Within PBEsol, O<sub>6</sub>PbSr<sub>2</sub>Zr [Amm2, #38] is found to have an average volume per atom of 14.7 Å³ per atom.
CGe<sub>2</sub>Si<sub>5</sub>Sn<sub>2</sub> [Imm2, #44] (at 6 GPa) was studied in PBEsol, where its average volume per atom equals 19.5 Å³ per atom.